First-principles data

r²SCAN run on Ba5LaPd4 [C2/m] finished: C46 = -1.0 GPa
r²SCAN run on tetragonal YFe2GeP [I4mm] finished: C11 = 192 GPa, C12 = 97.6 GPa, C13 = 81.4 GPa, C33 = 199 GPa, C44 = 61.5 GPa, C66 = 82.0 GPa
r²SCAN run on Ti3NbN4 [Pm-3m] finished: C11 = 646 GPa, C12 = 134 GPa, C44 = 156 GPa
r2SCAN+rVV10 run on phenanthrene (C14H10) finished: C46 = -1.3 GPa
r²SCAN run on tetragonal La2MgCu3Zn4 [P-4m2] finished: C11 = 83.3 GPa, C12 = 59.5 GPa, C13 = 67.2 GPa, C33 = 92.6 GPa, C44 = 35.1 GPa, C66 = 4.7 GPa
r²SCAN run on monoclinic Bi2CuPtO6 [P2_1/c] finished: C44 = 52.2 GPa, C55 = 51.0 GPa, C66 = 50.8 GPa, C15 = -2.1 GPa, C25 = 5.9 GPa, C35 = 1.2 GPa
r2SCAN+rVV10 run on triclinic C11H17N5S2 [P-1] finished: C45 = -0.5 GPa, C46 = 0.7 GPa, C56 = 0.9 GPa
r²SCAN run on monoclinic MnSc2Se2S2 [Cm] finished: C46 = -0.4 GPa
r²SCAN run on orthorhombic LaZn5Al7 [Imm2] finished: C11 = 114 GPa, C12 = 65.2 GPa, C13 = 66.6 GPa, C22 = 136 GPa, C23 = 56.3 GPa, C33 = 126 GPa
r2SCAN+rVV10 run on orthorhombic BaPdBi2 [Cmcm] finished: C44 = 18.3 GPa, C55 = 18.7 GPa, C66 = 22.8 GPa
r2SCAN+rVV10 run on C4H16Ga2MnN4S4 [C2/c] finished: C46 = -2.9 GPa
r²SCAN run on hexagonal Zr4ZnGaN2 [P-6m2] finished: C11 = 270 GPa, C12 = 78.2 GPa, C13 = 97.4 GPa, C33 = 229 GPa, C44 = 97.0 GPa